DFT results

lanarkite (monobasic lead sulfate), hydrogen interstitial
functional: r2SCAN, against HSE06's band edges
depth ΔE of the deepest defect level from the closer of Ec and Ev: 1.22 eV
interstitial hydrogen donor depth EC − ED: 1.22 eV
acceptor CTL w.r.t. VBM: 3.08 eV

Pb2CrO5 in C2/m, Tl on Pb's site
functional: r2SCAN, against HSE06's band edges
depth ΔE of the deepest defect level from the closer of Ec and Ev: 1.19 eV
EC − ED: 1.46 eV
acceptor CTL w.r.t. VBM: 1.19 eV

K2PtS2 in Immm, P on S's site
functional: r2SCAN, against HSE06's band edges
depth ΔE of the deepest defect level from the closer of Ec and Ev: 0.83 eV
dopant acceptor level above the valence band maximum: 1.55 eV

BaMg2Al2N4 in Cm, hydrogen interstitial
functional: r2SCAN, against HSE06's band edges
depth ΔE of the deepest defect level from the closer of Ec and Ev: 0.69 eV
EC − ED: 0.69 eV
acceptor CTL w.r.t. VBM: 2.64 eV

anti-CdCl2-type cesium monoxide, hydrogen interstitial
functional: r2SCAN+rVV10, against HSE06's band edges
depth ΔE of the deepest defect level from the closer of Ec and Ev: 0.06 eV
EC − ED: 0.06 eV
interstitial hydrogen acceptor energy EA − EV: 2.21 eV

CsErZnSe3 in Cmcm, interstitial H
functional: r2SCAN+rVV10, against HSE06's band edges
remark: 4f levels left out
depth ΔE of the deepest defect level from the closer of Ec and Ev: 1.37 eV
EC − ED: 1.37 eV
acceptor CTL w.r.t. VBM: 1.68 eV